DFT results

Sc$_{2}$Ge$_{2}$Te$_{5}$ [No. 156], 14% unlike-species pairs, P3m1 ordering by LDA (remark: doubtful: it includes the strain energy of another functional's geometry) => relative energy taking the P$\bar{3}$m1 atomic ordering with 29% unlike-species pairs as zero 16.38 meV atom⁻¹
Y$_{2}$Ge$_{2}$Te$_{5}$ [No. 164], 43% unlike-species pairs, P$\bar{3}$m1 ordering by optB88-vdW (remark: doubtful: it includes the strain energy of another functional's geometry) => relative energy taking the P$\bar{3}$m1 atomic ordering with 29% unlike-species pairs as zero 9.967 meV atom⁻¹